CaPdAl (No. 57), (100) face by r²SCAN -> work function φ 2.63 eV